compound, symmetry, system, method, theoretical band gap [eV]
RhMgSi, P-62m, cell parameters taken from MgRhGa, BLYP, 0.00
SnSr6GeNF, F-43m, cell parameters taken from Sr6SnPbNF, HSE06, 0.42